| compound | symmetry | case | theory | remark | result |
|---|---|---|---|---|---|
| perovskite CaTiO$_{3}$ with 2 Bi substituting for Ca and 1 Ca vacancy per 8 formula units | - | lowest-energy configuration found, zero stress, space group Pm, pseudocubic axes with a ≤ b ≤ c | LDA | the same calculation in r2SCAN+rVV10 missed its lab check; the perovskite cell's tilts and polarity may come from its cation order; the cell is polar, so this may be a frozen ferroelectric's response | soft-mode frequency along a 83 cm-1; soft-mode frequency along b 100 cm-1; soft-mode frequency along c 92 cm-1; soft-mode share of the ionic permittivity along a 0.12; soft-mode share of the ionic permittivity along b 0.47; soft-mode share of the ionic permittivity along c 0.10 |
| Ge(100)-(2×1), with one OH and one H on each dimer, and every OH on the same side of the row | - | surface Ge atom (bonded to O and 2 Ge, and to O of the adsorbate; 1.6 Å below the adsorbate-free surface's top heavy atom) beside reacted N2O (split into N2 (with no bond to the surface) and O (on Ge)), coverage 0.78 per nm² | HSE06 ΔSCF on r2SCAN+rVV10 geometries | a 3p hole stands in for the 3d one; other products may be lower | core-level Ge 3d5/2 binding energy (from the vacuum level of the adsorbate-free surface, calibrated to one measured line) 34.88 eV; core-level Ge 3d5/2 binding-energy shift (relative to the substrate's own line) 0.93 eV |
| zincite (OZn) | - | Si$_{Zn}$–Ag$_{Zn}$, charge +1, C1 symmetry, local vibrational mode: the 4th highest of 5, mostly of atoms other than the defect's Si | r²SCAN | its lab check passed, but had no case like this | harmonic wavenumber 779 cm-1; harmonic wavenumber (³⁰Si in place of ²⁸Si at the defect's Si) 778 cm-1 |
| BH$_{3}$* + Cl* → BH$_{2}$* + HCl* over Ir(111) at an Cl precoverage of 7.8 per nm² | - | cell cross-section 1.03 nm^2 | rev-vdW-DF2 | this method missed its lab check on clean surfaces' barriers; the layer rearranges into a higher form than its reference, and a lower one may exist; an adsorbed state may be short-lived; the search may have missed a lower arrangement of the layer; further bonds break past the saddle | reverse activation barrier from the separately adsorbed products 0.77 eV |
| BAs | F-43m | under a constant hydrostatic pressure of 8 GPa, in tension along [100], other stresses relaxed, stress and strain counted from the hydrostatic state | r²SCAN | - | distance between the B-As neighbours that the load stretches most (at 27.5% tensile strain) 2.210 Å; distance between the B-As neighbours that the load stretches most (at 30% tensile strain) 2.228 Å; distance between the B-As neighbours that the load stretches most (at 32.5% tensile strain) 2.243 Å; distance between the B-As neighbours that the load stretches most (at 35% tensile strain) 2.258 Å; distance between the B-As neighbours that the load stretches most (at 37.5% tensile strain) 2.267 Å |
| gas-phase dissociative ionization e⁻ + La(NEtMe)2(OH) → La(NEtMe)2⁺ (rearranged) + OH + 2 e⁻ | - | - | r2SCAN-D4//ωB97X-D3(BJ) | not checked against measurements | thermochemical threshold energy at 0 K 9.54 eV |
| bixbyite In2O3 | Ia-3 | Co on In's site, charge -1, spin 3/2, on the In site with 6 O at a mean 2.19 Å, about C2 symmetry, nucleus: O with 3 In at 2.11 to 2.19 Å and 1 Co at 2.21 Å, 2.21 Å from the atom with the most spin, mean of 2 alike | HSE06 | - | net p spin on the atom (in its PAW sphere) 0.024 electrons |
| reaction Rh(MeCp)(chd)* → Rh(cyclo[C(CH2)CHCHCHCH])(chd)* + H* on Rh(211) precovered with 7.9 O per nm² | - | 1.78 nm² cell, chd: 1,3-cyclohexadiene | optB88-vdW//rev-vdW-DF2 | the same calculation in rev-vdW-DF2 missed its lab check on clean surfaces' barriers; the layer rearranges into a higher form than its reference, and a lower one may exist; an adsorbate's ring lies on the surface, and has nearly left its metal | activation barrier from the adsorbed reactant 0.50 eV |
| (Li, Ta)-codoped w-AlN with Li on 8.33% and Ta on 8.33% of cation sites | - | stress-free, one Al$_{40}$Li$_{4}$Ta$_{4}$N$_{48}$ SQS, homogeneous ferroelectric reversal along the path through the layered-hexagonal nonpolar reference | r²SCAN | the same calculation in r2SCAN+rVV10 missed its lab check; real films switch at far lower fields | intrinsic coercive field from the path's steepest slope (forward) 13.9 MV/cm; intrinsic coercive field from the path's steepest slope (backward) 14.9 MV/cm |
| α-cristobalite SiO2(101) with 4.9 single silanols per nm² | - | reaction Ga-O-H* + Ti(OMe)4 → Ga-O-Ti(OMe)3* + MeOH (next cycle's ligand exchange; following O-H* + GaMe3 → O-GaMe2* + CH4 and then O-GaMe2* + H2O → O-GaMe(OH)* + CH4 and then O-GaMe(OH)* + H2O → O-Ga(OH)2* + CH4; the grafted Ga is bonded to one O and one OH of the surface), 1.63 nm² cell | r2SCAN+rVV10 | the reference surface relaxed to a lower form; the starting fragment isn't quite the equation's | zero-point correction to the transition-state energy (relative to the separated reactants) 0.04 eV; zero-point correction to the reaction energy (from the separated reactants to the separated products) -0.04 eV |
| a-Ga-Zn-O (cation ratio Ga:Zn = 5:1) | - | O atom (bonded to 3 Ga; 3.82 Å from the defect) at an O vacancy holding one H (charge +1; as H on metal; the missing O was bonded to 2 Ga and 1 Zn; nearest metals Ga at 1.8 Å, Ga at 2.2 Å, Zn at 2.4 Å, Ga at 2.9 Å and Ga at 3.1 Å) | r²SCAN | not checked against measurements; a learned potential made the glass; without the cell's charged background, about 0.2 eV higher per unit of positive charge; with the core hole its sign may differ | initial-state O 1s binding-energy shift (relative to its element's mean in the defect-free film) -0.05 eV; initial-state O 1s binding-energy shift (relative to the same atom without the defect) -0.03 eV |
| m-HfO$_{2}$ | - | N$_{O}$–In$_{Hf}$, most stable geometry for each charge state | HSE06 | not checked against measurements | change in formation energy at a hydrostatic volume change of -1.5% (charge +4, Fermi level at the valence band top) 250 meV; change in formation energy at a hydrostatic volume change of +1.5% (charge +4, Fermi level at the valence band top) -295 meV; change in formation energy at -2% biaxial strain in the (001) plane (charge +4, Fermi level at the valence band top) -21 meV; change in formation energy at +2% biaxial strain in the (001) plane (charge +4, Fermi level at the valence band top) -345 meV; change in formation energy at -1% strain under uniaxial stress along [100] (charge +4, Fermi level at the valence band top) 10 meV; change in formation energy at +1% strain under uniaxial stress along [100] (charge +4, Fermi level at the valence band top) -23 meV |
| amorphous Si$_{3}$N$_{4}$ with areal densities of 4.3 × 10¹⁴ NH$_{2}$/cm² and 4.3 × 10¹⁴ NH/cm² | - | Ru atom (in a molecule with no bond to the surface; bonded to 10 C) of intact adsorbed Ru(EtCp)2, areal coverage of 0.86 per square nanometer | r2SCAN ΔSCF on r2SCAN+rVV10 geometries | not checked against measurements; one small patch, and a learned potential made the glass; the surface is metastable, as it has a lower form; less sure for a transition metal in a compound | core-level Ru 3d5/2 binding-energy shift (relative to Ru bonded to 10 C in gaseous Ru(EtCp)2) -0.87 eV; initial-state part of the Ru 3d5/2 shift (relative to Ru bonded to 10 C in gaseous Ru(EtCp)2) -0.07 eV; final-state (screening) part of the Ru 3d5/2 shift (relative to Ru bonded to 10 C in gaseous Ru(EtCp)2) -0.80 eV |
| the aqueous cleavage of the Si-H bond of SiH2(CH3)-H (a cluster model of hydrogen-rich SiC or SiCO) by F⁻ | - | 3 further explicit waters, etchant at 1 mol/L, associative path | B3LYP-D4/C-PCM | this method missed its lab check | Gibbs energy rise at 25 °C (between the two points that set ωB97M-V's barrier) 120.2 kJ/mol |
| m-O$_{2}$Zr | - | Ta$_{Zr}$–Ga$_{Zr}$, charge -1, spin 1/2, about C1 symmetry, nucleus: O with 1 Ta at 2.03 Å and 2 Zr at 2.09 to 2.12 Å, 2.03 Å from the atom with the most spin | HSE06 | - | isotropic ¹⁷O hyperfine coupling a 3.76 MHz; axial ¹⁷O hyperfine coupling b (A∥ = a + 2b) -4.02 MHz; quadrupole coupling eQVzz/h of ¹⁷O 2.42 MHz; field-gradient asymmetry η 0.81; net spin on the atom (in its Voronoi cell) 0.045 electrons; net p spin on the atom (in its PAW sphere) 0.004 electrons |
| Pt at the coincidence interface between Ru(0001) and β-Si$_{3}$N$_{4}$(0001) | - | one solute per 1.58 nm² of interface, lattice-matched at 25:3 surface cells with a 30° twist, mismatch strain of 2.6% and 2.6% taken up by Si$_{3}$N$_{4}$ | r²SCAN | not checked against measurements; an idealized interface, with no sites tried inside the Si3N4; the fracture surfaces are metastable; includes a transfer of charge that parted faces wouldn't have | free-surface segregation energy from a substitutional site in bulk Ru (negative if bound) (solute on the Si3N4 fracture surface) 0.75 eV |
| O interstitial in amorphous In-Ga-O (In:Ga = 3:1) | - | mean of the values at the individual sites | HISS + transition-state theory with r2SCAN prefactors | a learned potential made the glass; not checked against measurements; it may sooner change its charge at some sites; a lower hop is often missed; leaves out hops that are too fast for the theory, which lowers the mean | log10 of the lowest-barrier hop's rate per second (charge -2, the spare oxide ion moves on, at 100 °C) -0.5; log10 of the lowest-barrier hop's rate per second (charge -2, the spare oxide ion moves on, at 250 °C) 3.4; log10 of the lowest-barrier hop's rate per second (charge -2, the spare oxide ion moves on, at 400 °C) 5.6 |
| zinc-blende AlAs | - | V$_{Al}$ center, spin state with total moment 3 μB for defect charge 0 and 2 μB for defect charge -1 | HISS | the spin is unsure; the carrier changes its orbital on the way; such barriers missed their lab check, and real ones can be far lower | Marcus capture barrier (electron capture at charge 0) 0.88 eV; Marcus capture barrier (hole capture at charge -1) 0.27 eV |
| C replacing Si near the interface of a SiO$_{2}$ overlayer on Si$_{3}$N$_{4}$ | - | site in the amorphous SiO$_{2}$ film, 1.8 Å off interface 2, bonds to 1 nitrogen and 3 oxygen | HSE06 | one site in one model; shallow levels aren't counted; includes a wider rearrangement of the stack; its depth differs with its charge | stable charge with the Fermi level at the VBM of amorphous Si3N4 0.00 e; stable charge with the Fermi level at the CBM of amorphous Si3N4 -2 e |
| amorphous InGaZnO_x (In/Ga/Zn molar ratio 3/1/1) | - | In atom (bonded to 6 O; 2.65 Å from the defect) at interstitial H (charge +1; as a hydroxyl; nearest metals Zn at 2.3 Å, In at 2.6 Å, In at 2.6 Å, In at 2.6 Å and In at 3.0 Å) | LAK on r2SCAN geometries | such values missed their lab check, which had only other elements; a learned potential made the glass; the structure isn't a minimum in HSE06; includes a lasting rearrangement of the glass | quadrupole coupling C_Q of ¹¹⁵In -176 MHz |
| W/o-HfO$_{2}$/W stack in short circuit ((001)-oriented Pca2_1 film, (110)-oriented metal) | - | 8 cation planes, bcc W electrodes strained to the film, abrupt interfaces, single domain, P relative to cubic fluorite, top interface with 1/2 O removed and 1/2 N added per outermost cation, P pointing toward the top interface | PBEsol on r2SCAN+rVV10 geometries | not checked against measurements; includes any change in the interface's reconstruction | energy change from the stoichiometric interface (relative to O2 and N2 at 0 K, uncorrected) 1.98 eV per O replaced |
| a free-standing (0001) film of 7 cation layers cut from wurtzite (P63mc) AlN | - | 2×2 cell, with 3 × (OH⁻ added on the positive face and H⁺ added on the negative face), doped with 1 La for Al per 33 Å² cell, dopants in the outermost cation layer at the polarization's negative face | one-shot HSE06 on r2SCAN+rVV10 orbitals and geometries | the same calculation in r2SCAN+rVV10 missed its lab check; includes a lasting rearrangement of the host | segregation energy from the film's middle (negative if favorable) -2.182 eV per La |
| Y-substituted wurtzite ZnO (cation-site fraction 12.5%) with compensating cation vacancies (cation-site fraction 6.25%) | - | stress-free, one Zn$_{39}$Y$_{6}$O$_{48}$ SQS, homogeneous ferroelectric reversal along the path through the layered-hexagonal nonpolar reference | PBEsol | the same calculation in r2SCAN+rVV10 missed its lab check; includes an atom's hop to another site; real films switch at far lower fields | intrinsic coercive field from the path's steepest slope (forward) 16.2 MV/cm; intrinsic coercive field from the path's steepest slope (backward) 13.6 MV/cm |
| V_Si near the interface of Si$_{0.5}$Ge$_{0.5}$ grown pseudomorphically on Si(001) | - | 7.5 Å into the Si from interface 1, at a site bonded to 4 Si | HSE06 | one site in one model | net spin moment (charge state +1) 1 μB; shortest distance across the vacancy, Si-Si (charge state +1) 3.12 Å; largest Hirshfeld spin of one atom, on Si (charge state +1) 0.43 μB |
| a-In-Ga-O (cation ratio In:Ga = 1:5) | - | Ga atom (bonded to 4 O at 1.79 to 1.89 Å) (the higher in coupling of 2 such), quenched structure 6, no defects | LAK on r2SCAN geometries | such values missed their lab check; a learned potential made the glass | quadrupole coupling C_Q of ⁷¹Ga 24.8 MHz |
| amorphous InGaZnO4 (cooled at 270 K/ps) | - | O atom (neighbours Zn at 2.09 Å (which has 4 O), In at 2.11 Å (5 O), In at 2.19 Å (6 O), In at 2.22 Å (5 O); 2.65 Å from the defect) at an O vacancy (charge 0; the missing O was bonded to 2 In and 1 Ga; nearest metals Ga at 1.7 Å, In at 2.0 Å, In at 2.5 Å, Zn at 2.9 Å and In at 3.0 Å) | r2SCAN with half a core hole | such values missed their lab check; a learned potential made the glass | shift of the onset of the O K-edge absorption (relative to the same atom without the defect) -0.65 eV; shift of the centroid of the O K-edge absorption (relative to the same atom without the defect) -0.32 eV |
| β-Ga2O3 | C2/m | Rh on Ga's site, charge +1, spin 1/2, on the Ga site with 6 O at a mean 2.00 Å, about Cs symmetry, nucleus: Ga with 6 O at 1.92 to 2.13 Å, 3.12 Å from the atom with the most spin, mean of 2 alike | r2SCAN on HSE06 geometries | the isotropic part lacks core polarization; in a test radical the isotropic part was over 25% off the all-electron value | isotropic ⁶⁹Ga hyperfine coupling a 13.5 MHz; axial ⁶⁹Ga hyperfine coupling b (A∥ = a + 2b) 1.10 MHz |
| 4H-CSi | - | Mg$_{Si}$–B$_{C}$, 4H polytype, charge 0, spin 1/2, on the hexagonal site of Si and the quasi-cubic site of C, about C1 symmetry, nucleus: Si with 4 C at 1.86 to 1.89 Å, 1.86 Å from the atom with the most spin, the higher in isotropic coupling's size of 2 such | DD-PBE0 on HSE06 geometries | this charge is never the stable one; the isotropic part lacks core polarization | isotropic ²⁹Si hyperfine coupling a 23.1 MHz; axial ²⁹Si hyperfine coupling b (A∥ = a + 2b) -0.93 MHz |
| bare (110) face of Mo | - | one impact of a neutral 50 eV Ar atom, impact along the surface normal, target point offset 0.1 Å from the center of the largest top-layer opening, initial lateral distances 1.56 and 1.72 Å to top Mo atoms, substrate temperature 0 K, depths referenced to the highest host atom, positive inward | r2SCAN molecular dynamics | one trajectory, not a mean | kinetic energy of the projectile (at 209 fs) 3.06 eV |
| a-HfO$_{2}$/a-In$_{2}$O$_{3}$ stack | - | In atom (bonded to 4 O at 2.04 to 2.20 Å and 2 F at 2.30 to 2.37 Å; bonded to the added F; 4.4 Å into the amorphous In2O3 from the interface) at an O vacancy with added 2 F (charge 0; 5.5 Å into the amorphous In2O3 from the interface) in a stack | PBEsol ΔSCF on HSE06 geometries | atoms' shifts narrowly missed their lab check; one small model of the interface; includes a wider rearrangement of the stack | core-level In 3d binding-energy shift (relative to the mean line inside the amorphous In2O3 without the defect) 0.23 eV; initial-state part of the In 3d shift (relative to the mean line inside the amorphous In2O3 without the defect) 0.13 eV; final-state (screening) part of the In 3d shift (relative to the mean line inside the amorphous In2O3 without the defect) 0.10 eV |
| a-In-Zn-O (cation ratio In:Zn = 5:1) | - | In atom (bonded to 5 O; 1.98 Å from the defect) at an O vacancy holding one H (charge +1; as H on metal; the missing O was bonded to 3 In; nearest metals In at 1.9 Å, In at 2.0 Å, In at 2.1 Å, Zn at 3.5 Å and In at 3.5 Å) | r²SCAN | such values missed their lab check, which had only other elements; a learned potential made the glass; the sign means little, as η is near 1 | quadrupole coupling C_Q of ¹¹⁵In -321 MHz; field-gradient asymmetry η 0.97 |
| the gas-phase oxidative addition Ru(acac)2(CO) + N2H4 → Ru(acac)2(NH2)2(CO) | - | acac: acetylacetonate | r2SCAN-D4//ωB97X-D3(BJ) | the same calculation in ωB97M-V missed its lab check on activation energies; spin-contaminated | transition-state enthalpy at 298 K (relative to the separated reactants, singlet path, step 1 of 2) 15.2 kJ/mol |